## D022 vanadium trialuminide
DFT-r2SCAN results
net spin moment: 0.00 μB per atom

## F-43m InP(111)B on P63/mmc MoS2(0001)
r²SCAN+rVV10 with HSE06 band edges results
valence band offset of InP with respect to MoS2: 0.871 eV
conduction band offset of InP with respect to MoS2: 0.807 eV

## Ga0.6875In0.3125As/In0.3125Al0.5Ga0.1875As heterojunction, strained to In0.25Ga0.75As (001)
HSE06 + SOC results
conduction band offset of In0.3125Al0.5Ga0.1875As with respect to Ga0.6875In0.3125As: 0.525 eV
valence band offset of Ga0.6875In0.3125As with respect to In0.3125Al0.5Ga0.1875As: 0.269 eV
theoretical energy gap of Ga0.6875In0.3125As: 0.809 eV
theoretical energy gap of In0.3125Al0.5Ga0.1875As: 1.60 eV

## KF(100) (Fm-3m)/PbTiO3(210) (P4mm) interface
r²SCAN+rVV10 with HSE06 band edges results
valence band offset of KF with respect to PbTiO3: -3.98 eV
conduction band offset of KF with respect to PbTiO3: 1.56 eV

## Mg3Sb2(0001) (P-3m1)/La2O2S(0001) (P-3m1) interface, fit 2
r²SCAN+rVV10 with HSE06 band edges results
valence band offset of Mg3Sb2 with respect to La2O2S: 2.68 eV
conduction band offset of Mg3Sb2 with respect to La2O2S: -0.881 eV

## Pb(111) on Ca-ended CaSnO3(010) (orthorhombic perovskite structure)
r²SCAN+rVV10 with HSE06 band edges results
electron barrier height: 0.805 eV

## Cd2In3Sn3O12 (I2_13, cubic)
DFT-r2SCAN results
E_f: -1.68 eV per atom

## Fm-3m K2Se(111) on Pnma Sr2Ge(010), fit 2
r²SCAN+rVV10 with HSE06 band edges results
valence band offset of K2Se with respect to Sr2Ge: -2.87 eV
conduction band offset of K2Se with respect to Sr2Ge: -0.690 eV

## Ba2HfTiO6 (Fm-3m, cubic)
DFT-HSE06 results
theoretical minimum vertical gap between the valence and conduction bands: 3.99 eV
theoretical band gap with SOC: 3.96 eV
observed: BaHf0.5Ti0.5O3 (alloy, amorphous): optical gap = 4.6 eV (film, spectroscopic ellipsometry)

## MgS(100) (Fm-3m) on a BiVO4(010) (Pbcn) substrate
r²SCAN+rVV10 results
ideal work of separation (W_sep): 1.02 J m⁻²
shortest interatomic distance across the interface: 2.10 Å
dipole potential step across the interface: -0.0781 eV

## Im-3m W(100) on Pnma Co2Si(100)
r²SCAN+rVV10 results
ideal work of separation (W_sep): 6.57 J m⁻²
shortest interatomic distance across the interface: 2.33 Å
work function of W minus that of Co2Si: 0.252 eV

## interface between Hf and BeTe(110)
r²SCAN with HSE06 band edges results
remark: this method failed a lab check: a barrier's change between two contacts on one III–V crystal; this method failed a lab check: a barrier's change between two nitrides or other such compounds on Si or Ge
electron barrier height: 1.43 eV
hole barrier height: 0.983 eV

## rutile germanium dioxide, partner: Ag(001), face: (1 1 0)
r²SCAN+rVV10 results
interfacial adhesion work W_adh with Ag(001) at the r²SCAN+rVV10 level: 0.89 J m⁻²
wetting ratio Wad/2γ with Ag(001) (r²SCAN+rVV10): 0.35
Ag(001) interface energy σ_int from r2SCAN+rVV10: 1.80 J m⁻²

## perovskite SrTaO2N (I4/mcm), (111) surface
DFT-r2SCAN results
surface energy per unit area: 1.20 J m⁻²

## TiN(100) (Fm-3m) on a CoPt(001) (P4/mmm) substrate
r²SCAN+rVV10 results
ideal work of separation (W_sep): 2.90 J m⁻²
shortest interatomic distance across the interface: 1.91 Å
work function of TiN minus that of CoPt: -1.70 eV

## CaF2(111) (Fm-3m)/SrTiN2(001) (P4/nmm) interface
r²SCAN+rVV10 with HSE06 band edges results
valence band offset of CaF2 with respect to SrTiN2: -6.37 eV
conduction band offset of CaF2 with respect to SrTiN2: 1.20 eV